Calculated properties

r²SCAN+D3(BJ) predicts that the neutral point defect v_Be in BeAl2Te4 (I-4) (supercell size: 35 atoms) has a calculated widest gap near the Fermi level of 1.925 eV and a calculated gap between filled and empty levels of 0.000 eV. HSE06 gives the point defect C_N in Ga6NP2As3 (Pm) (1/4 substitution) a calculated widest gap near the Fermi level of 0.252 eV and a calculated gap between filled and empty levels of 0.000 eV. HSE06 gives the neutral point defect v_Al (site 6 of 6) in Al6PAs3Sb2 (P3m1) (supercell size: 48 atoms) a calculated widest gap near the Fermi level of 0.466 eV and a calculated gap between filled and empty levels of 0.000 eV. DD-RSH-CAM predicts that the point defect Sn_Si in ZnSiO3 (Ibam) (1/8 substitution) has a calculated widest gap near the Fermi level of 7.787 eV and a calculated gap between filled and empty levels of 7.787 eV. r²SCAN predicts that the point defect Ag_Cd in CdGeN2 (I-42d) (doped with 6.25% silver) has a calculated widest gap near the Fermi level of 0.553 eV and a calculated gap between filled and empty levels of 0.454 eV. HSE06 predicts that P substituting for Te in AgCuAl2Te4 (I-4) (1 in 16) (remark: doubtful: the cell isn't fully relaxed) has a calculated widest gap near the Fermi level of 2.039 eV and a calculated gap between filled and empty levels of 0.000 eV. ωB97X predicts that the point defect Cl_O (next to 3 Ca and 3 Cd) in Ca2CdO3 (P-3m1) (1/12 substitution) has a calculated widest gap near the Fermi level of 4.072 eV and a calculated gap between filled and empty levels of 0.000 eV. HSE06 gives ZnSnGe2O7 (C2) a calculated widest gap near the Fermi level of 4.136 eV and a calculated gap between filled and empty levels of 4.136 eV.